Compound  System  Theory  out-of-plane distance between the outermost atoms [Å]  Mean outward displacement of first-shell atoms from the defect site [Å]  Displacement d_max of the most displaced host atom [Å]
Zr2TiSe6  neutral Ti_Zr in a sheet, supercell of 36 atoms  r2SCAN  3.083  -0.103  0.106